First-principles data

According to rev-vdW-DF2, ZnGeS2 [P4mm] (on the lattice of ZnSnS2) has a theoretical Eg of 0.00 eV.